Computed values

Ag2HgGeTe3S (010) surface (#8)
functional: r²SCAN
E_surf: 0.31 J m-2

BaYInO4 (Pca21), (010) surface
functional: r²SCAN
E_surf: 0.71 J m-2